Gd1 I1 Si1 in P-3m1 by r2SCAN+rVV10 => heat of formation -1.2 eV atom⁻¹
Fe1 Mn6 Si2 Zn1 in I4/m by r²SCAN => heat of formation -0.2 eV atom⁻¹
RbEuO2 in R-3m by GGA-PBE => heat of formation -2.3 eV atom⁻¹
Ga1 Pd2 Pt1 in P4/mbm by r²SCAN => heat of formation -0.5 eV atom⁻¹